Q: What does HSE give for YScGa2O6 (P-3)?
A: The excess enthalpy over a mechanical mixture of P63cm YGaO₃ and P63cm ScGaO₃ is -1.168 meV atom⁻¹.